compound, space group, system, theory, volume [Å³ per atom]
RbTaF₃, Pm-3m, -1.5% (001) biaxial strain, PBEsol, 15.5